r²SCAN gives the barium magnesium oxide Ba₃Mg₄O₇ (Immm) a formation energy of -2.39 eV/atom. PET-OMAD-S (machine-learned potential) predicts that ordered Cd₀.₂₅Zn₀.₇₅Se (R3m) (+2.4% biaxial strain in the (11-20) plane) (remark: without LO-TO splitting) has a highest zone-center phonon frequency of 222 cm-1. HSE gives the Ba-In compound BaIn₂ (P6₃/mmc) (remark: doubtful) a density of states within about 0.4 eV of the Fermi level of 0.092 states/eV per atom. r²SCAN gives LaAlSeS (Pm) (+1.6% biaxial strain in the (001) plane, other dimensions held) a lowest optical phonon at the zone centre (negative if imaginary) of 117.7 cm⁻¹.